ordered Nb0.5Ta0.5Al3 in Cmmm, #65 by r2SCAN -> Debye temperature (elastic) 588.1 K
Ga2AlAs3 in I-4m2, on the lattice of Ga2AlP3 by PBEsol -> computed smallest valence-to-conduction band gap at the same k-point 1.369 eV
AuSbS2 in P3m1, #156, at 0.5 GPa by PW91 -> computed band gap Eg 0.2 eV
ordered Hf0.25Zr0.75O2 in Immm, #71 by PBE -> E_form -3.4 eV atom⁻¹